Computed values

CoFK2O2 in P-3m1, #164; BEEF-vdW; volume per atom: 13.5 Å^3/atom
Cd4S2SeTe in I-4m2, #119; optB88-vdW; volume per atom: 24.0 Å^3/atom
SrCaAu2As2 in Imm2; r2SCAN+D3(BJ)-ATM; volume per atom: 23.2 Å^3/atom
RbK2LuBr6 in R3; B1WC; volume per atom: 38.6 Å^3/atom